DFT results

Formula, Space group, Functional, Result
Ag2GaSn, P21/m, r2SCAN, "optical dielectric constant (real part, 633 nm) -20; optical dielectric constant (imaginary part, 633 nm) 21"
K4LaNp3S8, R-3m, r2SCAN+rVV10, size of the spin moment per neptunium atom with spin-orbit interaction included 3.52 μB; total ms (with SOC) 11.63 μB per formula unit
VFeBeAl, F-43m, r2SCAN, average electron effective mass 1.00 m₀
UHSeI, R3m, r2SCAN+rVV10, convex hull distance ΔE_hull 48 meV/atom; cohesive energy 4.22 eV atom⁻¹; density 7.74 g/cm3; formation energy per atom including spin-orbit coupling -1.106 eV atom⁻¹
BaWO4, P21/m, r2SCAN, zz component of the Ba electric-field-gradient tensor in its principal axis system 11.4 ×10²¹ V/m²; Ba quadrupolar asymmetry parameter ηQ 0.67; magnitude of the Ba quadrupole coupling constant 65.0 MHz; highest NQR transition frequency for Ba 34.8 MHz; zz component of the W electric-field-gradient tensor in its principal axis system 51.3 ×10²¹ V/m²; W quadrupolar asymmetry parameter ηQ 0.18
Y2Cu2Al3, C2/m, r2SCAN, density of states at the Fermi energy 0.41 per eV per atom
K2TlNiF6, R-3, r2SCAN+U, effective mass of conduction electrons within the a–b plane 1.0 m₀; conduction-band effective mass along c 3.3 m₀
ZrCuAl, P-62m, r2SCAN, elastic tensor component C11 220 GPa; elastic tensor component C12 78.9 GPa; elastic tensor component C13 99.6 GPa; elastic tensor component C33 195 GPa; elastic tensor component C44 110 GPa
Al10Si2O19, Cmc21, r2SCAN, elastic tensor component C11 352 GPa; elastic tensor component C12 116 GPa; elastic tensor component C13 145 GPa; elastic tensor component C22 251 GPa; elastic tensor component C23 84.9 GPa; elastic tensor component C33 249 GPa
BaFe2(PO4)2, P1, r2SCAN+U, elastic tensor component C44 35.4 GPa; elastic tensor component C55 40.5 GPa; elastic tensor component C66 49.9 GPa; elastic tensor component C14 -6.2 GPa; elastic tensor component C15 -0.5 GPa; elastic tensor component C16 1.2 GPa
Cs2Na2TiTe4, C222, r2SCAN+rVV10, electron effective mass mn* (density of states) 9.0 m₀; Nc at 300 K 6.7e+20 cm⁻³; energy separation between the two lowest conduction bands 0.01 eV; mh* 0.97 m₀; hole DOS mass mdh 0.94 m₀; effective DOS Nv (T = 300 K) 2.3e+19 cm⁻³
Sr2TmWO6, C2/m, r2SCAN+U, "magnitude of the W spin magnetic moment with spin-orbit coupling, excluding 4f moments 0.41 μB"
PrB6 (praseodymium hexaboride), Pm-3m, r2SCAN, shortest B–B distance 1.66 Å; shortest Pr–B bond length 3.04 Å
Rb6ZnCoO5, Cm, r2SCAN+U, electron effective mass mn* (density of states) 0.27 m₀; Nc at 300 K 3.6e+18 cm⁻³; energy separation to the next conduction band of the same spin 1.72 eV; spin splitting between the conduction band edges 0.21 eV; hole DOS mass mdh 13 m₀; effective DOS Nv (T = 300 K) 1.2e+21 cm⁻³
TiW6Cr, P4/mmm, r2SCAN, "optical dielectric constant (real part, 633 nm) -1.5; optical dielectric constant (imaginary part, 633 nm) 27"
LiBa4AuO6, Cmcm, r2SCAN, electron occupation of the 5p subshell per barium atom 5.9; mean energy of the filled barium 5p states measured from the valence band edge -11.11 eV; electron occupation of the 5d subshell per gold atom 8.8; mean energy of the filled gold 5d states measured from the valence band edge -4.78 eV; electron occupation of the 2p subshell per oxygen atom 5.3; mean energy of the filled oxygen 2p states measured from the valence band edge -1.63 eV